DFT results

MS2 gives Cu1 Ga2 Te4 (P-42m) a density of states within about 0.2 eV of the Fermi level of 0.495 states/eV per atom.